Calculated properties

Formula  Space group  System  Theory  Remark  Site energy (in place of a step-edge Cu atom) [eV]  Site energy (in place of a top-layer Cu atom at the step's foot) [eV]  Site energy (attached to the step as an adatom, with the extra Cu atom at the bulk's energy) [eV]  Site energy (as an adatom on the terrace, with the extra Cu atom at the bulk's energy) [eV]
copper (Cu)  Fm-3m  Ga solute atom at the (111) surface, unreconstructed vicinal (557) surface, A-type steps, terrace width 12.4 Å, one Ga per 7.6 Å of step length, relative to Ga substituting for a surface Cu atom at the terrace center  GGA-PBEsol  not checked against measurements; sensitive to the k-mesh  -0.04  0.17  0.21  0.93